Calculated properties

N<sub>4</sub>V<sub>3</sub>Zr<sub>3</sub> (R32) by r²SCAN+SOC → cell volume per atom 12.0 Å³/atom